crystal  space group  system  functional  remark  result
Zr2CN  P-3m1, No. 164  -  DFT-LDA  doubtful: it includes the strain energy of another functional's geometry  ΔE relative to the P3m1 configuration 15.75 meV atom⁻¹
Sn2SSe3  P-3m1  P-3m1 order with 12% unlike pairs  r2SCAN meta-GGA  doubtful: it includes the strain energy of another functional's geometry  ΔE relative to the P3m1 configuration 0.137 meV atom⁻¹
Mo2SSeTe2  P-6m2, No. 187  P-6m2 ordering, 14% unlike pairs  r²SCAN+rVV10  -  ΔE relative to the P3m1 configuration 0.889 meV atom⁻¹
Ta3WC2  P-3m1, No. 164  P-3m1 ordering, 12% unlike pairs  PET-MAD-S 1.6 (machine-learned potential)  -  ΔE relative to the P3m1 configuration 10.30 meV atom⁻¹
NbSSe  P-6m2  P-6m2 order with 5% unlike pairs  PBE+D3(BJ)  -  ΔE relative to the P3m1 configuration 4.539 meV atom⁻¹
CrTiNbN3  P-3m1, No. 164  P-3m1 ordering, 33% unlike pairs  WC  doubtful: it includes the strain energy of another functional's geometry  ΔE relative to the P3m1 configuration -1.059 meV atom⁻¹
ordered HfS1.2Se0.8  P-3m1, No. 164  P-3m1 ordering, 20% unlike pairs  PET-MAD-S 1.6+D3(BJ) (machine-learned potential)  -  ΔE relative to the P3m1 configuration -0.609 meV atom⁻¹
ordered Cd0.5Zn0.5O  P1, No. 1  -  DFT (PBEsol)  -  ΔE relative to the P3m1 configuration -21.64 meV atom⁻¹
ordered ZrS0.5Se1.5  P-3m1, No. 164  P-3m1 ordering, 12% unlike pairs  rev-vdW-DF2  -  ΔE relative to the P3m1 configuration -0.210 meV atom⁻¹
ordered WS0.5Se1.5  P-6m2, No. 187  -  PBE0  doubtful: it includes the strain energy of another functional's geometry  ΔE relative to the P3m1 configuration 0.722 meV atom⁻¹
Au3In4Sn2  P-3m1, No. 164  P-3m1 ordering, 33% unlike pairs  DFT (PBEsol)  doubtful  ΔE relative to the P3m1 configuration 1.579 meV atom⁻¹
AlBP2  P1, No. 1  chemically ordered, Cm  DFT (PBE)  doubtful: it includes the strain energy of another functional's geometry  ΔE relative to the P3m1 configuration -44.62 meV atom⁻¹
ordered MoS0.5Se1.5  P-6m2, No. 187  -  r²SCAN+rVV10  -  ΔE relative to the P3m1 configuration 2.538 meV atom⁻¹
ordered MoS1.5Se0.5  P-3m1, No. 164  -  DFT (PBE)  doubtful: it includes the strain energy of another functional's geometry  ΔE relative to the P3m1 configuration 0.789 meV atom⁻¹
ordered Sc0.5Al0.5N  Pmn21, No. 31  Pm ordering, 50% unlike pairs  DFT (PBE)  -  ΔE relative to the P3m1 configuration -48.18 meV atom⁻¹
In4Se3S  P-3m1  P-3m1 order with 17% unlike pairs  PBEsol+D3  doubtful: it includes the strain energy of another functional's geometry  ΔE relative to the P3m1 configuration 0.058 meV atom⁻¹
MgZnO2  Pmn21  -  optB88-vdW  doubtful: it includes the strain energy of another functional's geometry  ΔE relative to the P3m1 configuration -0.478 meV atom⁻¹
Sn3S2Se4  P-3m1  P-3m1 order with 33% unlike pairs  HSE06 hybrid DFT  doubtful: it includes the strain energy of another functional's geometry  ΔE relative to the P3m1 configuration 0.380 meV atom⁻¹
MoSSe  P-6m2, No. 187  -  PET-OMAD-S+D3(BJ) (machine-learned potential)  -  ΔE relative to the P3m1 configuration 3.381 meV atom⁻¹
HfTaNbC3  P-3m1, No. 164  P-3m1 ordering, 0% unlike pairs  PET-OMat-S (machine-learned potential)  -  ΔE relative to the P3m1 configuration 18.94 meV atom⁻¹
TiW3Al2C2  P-6m2, No. 187  -  DFT (PBE)  doubtful: it includes the strain energy of another functional's geometry  ΔE relative to the P3m1 configuration 16.93 meV atom⁻¹
ordered AlSe0.25S0.75  P-3m1, No. 164  P-3m1 ordering, 17% unlike pairs  PBE+D3(BJ)  -  ΔE relative to the P3m1 configuration -0.029 meV atom⁻¹; hole eff. mass (directional harmonic avg.) 0.569 mₑ
ZrTiVN3  P-3m1, No. 164  P-3m1 ordering, 0% unlike pairs  rev-vdW-DF2  doubtful: it includes the strain energy of another functional's geometry  ΔE relative to the P3m1 configuration 0.891 meV atom⁻¹
YScInN3  P-3m1, No. 164  P-3m1 ordering, 0% unlike pairs  DFT-LDA  doubtful: it includes the strain energy of another functional's geometry  ΔE relative to the P3m1 configuration -0.460 meV atom⁻¹